Calculated properties

crystal & space group & system & functional & energy of formation [eV per atom] \\
\hline
CaLaNiN2 & Cmcm & no spin & r2SCAN & -0.9 \\